Computed values

M'-LuO4Ta | GGA-PBEsol | mean distance from the Lu site to its 8 nearest neighbours: 2.299 Å